Q: What does DFT-PBE give for TiNbCN (P4/mmm)?
A: The density is 6.612 g/cm³, the mean distance to the nearest neighbour is 2.187 Å, the lattice constant a is 3.094 Å, the lattice constant c is 4.375 Å and the mean distance from the Nb site to its 6 nearest neighbours is 2.188 Å.

Q: What does DFT-r2SCAN give for rocksalt vanadium nitride?
A: The density is 6.232 g/cm³, the mean distance to the nearest neighbour is 2.053 Å, the lattice constant a is 4.106 Å and the mean distance from the V site to its 6 nearest neighbours is 2.053 Å.
As measured, VN (Fm-3m) has a density of 6.04 g/cm³ (cubic) and a = 4.14 Å (cF8).